hexagonal N2 Ti1 Zr1 (space group P-6, no. 174)
functional: HSE06
calculated E_gap: 0.00 eV

cubic Hf3 Te1 (space group Pm-3n, no. 223)
functional: LDA
calculated E_gap: 0.00 eV

monoclinic Ag1 Cu1 Rb2 Se4 Zn2 (space group C2/m, no. 12), uniaxial [100] strain of -1.6%
functional: HSE06
calculated E_gap: 2.69 eV

rhombohedral Cl2 H1 La1 (space group R3m, no. 160)
functional: HSE06+D3(BJ)
calculated E_gap: 5.60 eV

monoclinic Br2 Cd1 Cl4 Cs1 In1 (space group C2, no. 5)
functional: TM
calculated E_gap: 3.58 eV

scheelite LuVO4, under biaxial strain of -2.4% in the (110) plane
functional: TPSSh
calculated E_gap: 3.44 eV
experimental value: unstrained LuVO4 (I41/amd): band gap 3.8 eV (single crystal)

BiSb3S4Te2 (space group Pm)
functional: rVV10
calculated E_gap: 0.61 eV

cubic Nb1 Ti1 (space group Fd-3m, no. 227)
functional: HSE12s
calculated E_gap: 0.00 eV